First-principles data

DFT-HSE06 gives the Hf-F pair (Hf_Si–F_O) in low quartz (silica) (charge 0, spin 1/2, about C1 symmetry, nucleus: Hf with 3 O at 1.91 to 1.92 Å and 1 F at 1.99 Å, part of the defect, 2.94 Å from the atom with the most spin) (remark: this charge is never the stable one; the isotropic part lacks core polarization) a ¹⁷⁷Hf isotropic hyperfine parameter a_iso of 157 MHz and a ¹⁷⁷Hf anisotropic hyperfine parameter b (A∥ = a + 2b) of 16.8 MHz.

r2SCAN with semicore states gives an O atom (bonded to 3 In at 2.12 to 2.23 Å) in amorphous In2O3 (defect-free, quenched sample 7) (remark: such values missed their lab check; a learned potential made the glass) a ¹⁷O QCC (C_Q) of 2.79 MHz.

r2SCAN+rVV10 predicts that the band of the bend of SiH bonded to three Si (the lower in wavenumber of 2 such; 2 modes per cell) at the reacting site after the step Si2H6(g) → SiH3* + SiH3* (at two bonded surface atoms (bare Ge and bare Ge)) on otherwise H-saturated Si(110) surface (supercell cross-section 1.3 nm²) (remark: not checked against measurements; the product may have lower forms) has an integrated IR absorption intensity per cell, polarised along the surface normal of 1.2 km/mol.

DFT-HSE06 gives the H-Sc pair (H_i–Sc_Zr) in monoclinic zirconia (charge -1, spin 1/2, about C1 symmetry, nucleus: O with 4 Zr at 2.16 to 2.28 Å, 3.98 Å from the atom with the most spin) (remark: this charge is never the stable one) a ¹⁷O A-tensor eigenvalue of smallest magnitude of 1.71 MHz, an intermediate-magnitude principal value of the ¹⁷O hyperfine tensor of 2.02 MHz, a principal component of A(¹⁷O) with the largest absolute value of -6.28 MHz and a core-polarization contribution to the ¹⁷O isotropic hyperfine coupling constant of 1.64 MHz.

DFT-HSE06 predicts that Sr on Hf's site next to interstitial Cu in monoclinic HfO2 (P21/c) (charge +2, spin 1/2, about C1 symmetry, nucleus: Hf with 7 O at 2.02 to 2.29 Å, 3.93 Å from the atom with the most spin) has a net unpaired spin inside the atomic Voronoi polyhedron of 0.005 electrons, a PAW-sphere p spin population of the atom of 0.001 electrons and an atomic d spin population ρ_d (PAW sphere) of 0.003 electrons.

LAK on r2SCAN geometries predicts that an In atom (neighbours O at 2.11, 2.18, 2.21, 2.21, 2.22 and 2.53 Å; nearest metal Zn at 2.91 Å; 3.64 Å from the defect) at an O vacancy with one H 3.6 Å away (charge 0; as H on metal; the missing O was bonded to 2 In and 2 Zn; the metals nearest to the vacant site are In at 1.9 Å, In at 2.2 Å, Zn at 2.3 Å, Zn at 2.5 Å and In at 3.5 Å) in amorphous In-Ga-Zn oxide (In:Ga:Zn = 1:1:4) (remark: a learned potential made the glass; it may ionize in a larger cell; this form is never the stable one in HSE06) has an atomic s spin population ρ_s in the PAW sphere of 0.001 electrons, an atomic p spin population (PAW sphere) of 0.001 electrons and a spin-up minus spin-down d occupation in the atom's PAW sphere of 0.000 electrons.

r2SCAN+rVV10 gives the etch step *Ga + *AsH + HF(g) + H2O(g) → *Ga-F + *AsH-H + H2O(g) (HF splitting its H-F bond over Ga and AsH, with H2O as the proton's relay) on As-dimer-terminated (2×2)-GaAs(100) with a single H on every dimer (1.28 nm^2 surface supercell) a Ga-F separation at the saddle point (bond formed in the reaction) of 1.90 Å, an O-H separation at the saddle point (bond formed in the reaction) of 1.02 Å, an As-H separation at the saddle point (bond formed in the reaction) of 1.83 Å, a fluorine-hydrogen distance in the transition-state geometry, for the bond that breaks of 1.48 Å, an oxygen-hydrogen distance in the transition-state geometry, for the bond that breaks of 1.20 Å and a lower limit of the imaginary vibrational frequency at the transition state of 543 1/cm.

DFT-HSE06 gives V_O near the a-La2O3/a-SiO2 interface (site in the amorphous SiO2 film, 1.5 Å off interface 2, bonds to 1 lanthanum and 2 silicon) (remark: one site in one model; includes a wider rearrangement of the stack; not converged with the cell's size; this method missed its lab check) a vertical trap level E_T − E_V(a-La2O3) for charge +1 → 0 of 4.22 eV, an energy gained by relaxing the defect in charge state 0 from the geometry of charge state +1 of 1.60 eV, a vertical trap level E_T − E_V(a-La2O3) for charge 0 → +1 of 1.05 eV, an energy gained by relaxing the defect in charge state +1 from the geometry of charge state 0 of 1.57 eV and a 1D configuration coordinate offset ΔQ, charge states +1/0 of 4.5 amu^½ Å.